DFT results

[derived from a calculation of effective masses (r2SCAN on HSE06's structure, without spin-orbit coupling)] double perovskite Ba2CdWO6: ⟨m*⟩(heavier carrier)/⟨m*⟩(lighter carrier) in r2SCAN = 2.23
[PBEsol] Pd6Ga2C [Fm-3m]: calculated density = 10.53 g/cc, density of states at the Fermi level = 0.61 per eV per atom
[r2SCAN+rVV10] HgI4 [C2/c]: calculated density = 5.60 g/cc, atomization energy per atom = 1.44 eV per atom, density of states at the Fermi level = 0.18 per eV per atom
[a learned potential, which relaxed it where DFT didn't] RhTi4N3 [P3m1]: volume from machine-learning force field relaxation without DFT refinement = 10.81 Å³/atom, ΔEf (MLIP-only relaxation) = -1.487 eV per atom, MLIP E_hull (MLIP-relaxed structure) = 58 meV atom⁻¹